{"compound": "YAG (Y3Al5O12)", "space_group": "Ia-3d", "system": "Cd on Y's site", "method": "r²SCAN", "Bader charge of the Cd atom (defect charge -1) [e]": 1.34}
{"compound": "the reaction CH3OH* → CH3* + OH* on Ru(0001) precovered with 2.0 CH2CHCHCH2 per nm²", "system": "1.02 nm² cell", "method": "r²SCAN+rVV10//rev-vdW-DF2", "remark": "the same calculation in rev-vdW-DF2 missed its lab check on clean surfaces' barriers; a structure isn't fully relaxed; a lower path, on which other bonds change too, may exist", "activation barrier from the adsorbed reactant [eV]": 1.21, "reverse activation barrier from the separately adsorbed products [eV]": 2.22, "energy of the transition state relative to the gas-phase reactant [eV]": 0.51}
{"compound": "non-crystalline In–Ga–Zn oxide with [In]:[Ga]:[Zn] = 5:1:6", "system": "Zn atom (bonded to 4 O; 3.60 Å from the defect) at interstitial H (charge +1; as a hydroxyl; nearest metals In at 2.4 Å, Zn at 2.5 Å, In at 2.6 Å, In at 2.7 Å and In at 3.0 Å)", "method": "LAK on r²SCAN geometries", "remark": "such values missed their lab check; a learned potential made the glass", "quadrupole coupling C_Q of ⁶⁷Zn [MHz]": -22.9}
{"compound": "AlH(CH₃) adsorbed on the Al-terminated RuAl(100) surface pre-covered by 13.0 F nm⁻²", "system": "cell cross-section 1.07 nm^2", "method": "RPBE//rev-vdW-DF2", "remark": "the same calculation in rev-vdW-DF2 missed its lab check on clean surfaces; a bond is so stretched that an adsorbate may be little more than its pieces; the layer rearranges into a higher form than its reference, and a lower one may exist", "formation energy (against Al(s) and CH4(g)) [eV]": -2.10}
{"compound": "α-cristobalite SiO₂(101) with a single-silanol density of 4.9 nm⁻²", "system": "band of the bend of OH bonded to Zr (2 modes per cell) at the reacting site before the step Zr-O-H* + Hf(NMe2)4 → Zr-O-Hf(NMe2)3* + HNMe2 (earlier: ZrCl4 binds at O-H and loses Cl as HCl, then H2O replaces the grafted group's Cl with OH, releasing HCl (three times)), supercell cross-section 1.6 nm²", "method": "r²SCAN+rVV10", "remark": "less sure, as it couples to atoms that were held", "share of the named motion in the band [%]": 54}
{"compound": "AlN", "system": "Be_Al-C_N pair, global-minimum configuration found for each charge state", "method": "HSE06", "remark": "the pair may not be bound; its two charges lie on unlike sites or axes; not checked against measurements", "transition level above the valence band top at a hydrostatic volume change of -1.5% (-1/-2) [eV]": 2.882, "transition level above the valence band top at a hydrostatic volume change of +1.5% (-1/-2) [eV]": 2.866, "transition level above the valence band top at -2% biaxial strain in the (001) plane (-1/-2) [eV]": 3.073, "transition level above the valence band top at +2% biaxial strain in the (001) plane (-1/-2) [eV]": 2.620, "transition level above the valence band top at -1% strain under uniaxial stress along [100] in the most favourable orientation (-1/-2) [eV]": 2.914, "transition level above the valence band top at +1% strain under uniaxial stress along [100] in the most favourable orientation (-1/-2) [eV]": 2.828}
{"compound": "β-Si₃N₄", "space_group": "P6₃/m", "system": "Os_Si, charge +1, spin 1/2, about Cs symmetry, nucleus: Si with 4 N at 1.73 to 1.75 Å, 3.26 Å from the atom with the most spin, mean of 2 alike", "method": "DD-PBE0 on HSE06 geometries", "net spin on the atom (in its Voronoi cell) [electrons]": 0.008}
{"compound": "A-La₂O₃", "system": "Si_La-Y_La pair, charge 0, spin 1/2, about Cs symmetry, nucleus: Y with 7 O at 2.19 to 2.96 Å and 1 Si at 3.19 Å, part of the defect and with the most spin", "method": "PBEsol on HSE06 geometries", "remark": "this charge is never the stable one", "net spin on the atom (in its Voronoi cell) [electrons]": 0.120}
{"compound": "pristine Si(100) in the p(2×2) buckled-dimer reconstruction after an uptake of 1.7 H atoms nm⁻²", "system": "recoil ejection of H from the surface, one trajectory with 3.689 eV imparted along the outward normal to the topmost atom, H, held to the surface by 1 H-Si bond, 1.18 nm² surface cell at 0 K", "method": "r²SCAN molecular dynamics", "gain in potential energy (at 2.14 fs) [eV]": 1.10, "gain in potential energy (at 4.95 fs) [eV]": 2.46, "gain in potential energy (at 9.16 fs) [eV]": 3.10, "gain in potential energy (at 15.16 fs) [eV]": 3.36}
{"compound": "clean Si(001)-2×1, strained by +1.5% in its plane", "system": "reaction C (second layer) + Si (top layer) → C (top layer) + Si (second layer) (direct exchange between the top two layers; the two bonded atoms swap places directly, with no adatom or vacancy to help), 2.44 nm² cell", "method": "HSE06-D3(BJ)//r²SCAN+rVV10", "remark": "not checked against measurements; its electronic state is in doubt; the reference surface relaxed to a lower form", "reaction energy [eV]": -0.56}
{"compound": "cubic diamond (C)", "system": "Liᵢ, 1 × 10²⁰ cm⁻³ neutral defects, each with 1 unpaired spin", "method": "r²SCAN + T-matrix and Boltzmann transport", "remark": "this method missed its lab check; leaves out scattering by the defect's spin or reorientation", "lattice thermal conductivity at 300 K (free paths limited by boundaries to 20 nm) [W/(m K)]": 64.5, "lattice thermal conductivity at 300 K (free paths limited by boundaries to 100 nm) [W/(m K)]": 186, "lattice thermal conductivity at 300 K (free paths limited by boundaries to 1000 nm) [W/(m K)]": 460}
{"compound": "ordered In₀.₂₅Al₀.₇₅P", "space_group": "P4̄3m", "system": "Zr_Al, ordered phase of the alloy", "method": "HSE06", "remark": "a further charge may be stable; this method missed its lab check", "highest stable charge [e]": 1, "lowest stable charge [e]": 0.00}